At the DD-PBE0 on HSE06 geometries level, oxygen at a substitutional site complexed with germanium at a substitutional site in cubic diamond (C) (q = -1, S = 1/2, approximately C1 symmetry) shows a net spin magnetization summed over all C sites of 0.90 electrons, a net spin magnetization summed over all Ge sites of 0.00 electrons and a net spin magnetization summed over all O sites of 0.10 electrons.

At the DD-PBE0 on HSE06 geometries level, tungsten on the hafnium site complexed with carbon on the oxygen site in m-HfO₂ (S = 1/2 center of charge +1 and roughly C1 symmetry, on the O site coordinated by 4 Hf at 2.20 Å on average) (remark: this charge is never the stable one) shows a net spin magnetization summed over all C sites of 0.68 electrons, a net spin magnetization summed over all Hf sites of 0.08 electrons, a net spin magnetization summed over all O sites of 0.26 electrons and a net spin magnetization summed over all W sites of -0.02 electrons.

At the PBEsol on HSE06 geometries level, a rhodium interstitial in 4H-SiC (space group P6₃mc) (polytype 4H, defect charge +2, total spin 1/2, point group close to Cs) shows a net spin magnetization summed over all C sites of 0.33 electrons, a net spin magnetization summed over all Rh sites of 0.44 electrons and a net spin magnetization summed over all Si sites of 0.23 electrons.